{"formula": "X1-Ho2SiO5", "xc": "DFT (r2SCAN)", "effective electron mass at 10° to the [101] direction [m_e]": 0.62, "effective electron mass at 8° to the [10−1] direction [m_e]": 0.72, "electron effective mass along the b axis [m_e]": 0.79}
{"formula": "Bi2ZnMnO6", "sg": "R3", "xc": "r²SCAN+U", "electron mass m* in the basal (ab) plane [m_e]": 0.91, "electron effective mass along [001] [m_e]": 0.78}
{"formula": "CrInSbO6", "sg": "P42nm", "xc": "r²SCAN+U", "electron mass m* in the basal (ab) plane [m_e]": 5.9, "electron effective mass along [001] [m_e]": 18}
{"formula": "ordered MgTe0.2Se0.8", "sg": "P3m1", "xc": "r²SCAN+rVV10", "electron mass m* in the basal (ab) plane [m_e]": 0.23, "electron effective mass along [001] [m_e]": 0.35}